HISS predicts that an O vacancy with added H and OH near the interface of amorphous SiO2 on amorphous InGaZnO4 (model 2) (1.7 Å deep in a-SiO2, measured from interface 1) (remark: one site in one model; includes a wider rearrangement of the stack; a lower structure may be missing; not checked against measurements) has a binding energy (positive if bound) relative to a free H atom and a free OH radical (Fermi level at the VBM of amorphous InGaZnO4) of 2.57 eV and a binding energy (positive if bound) relative to a free H atom and a free OH radical (Fermi level at mid-gap of amorphous InGaZnO4) of 6.12 eV.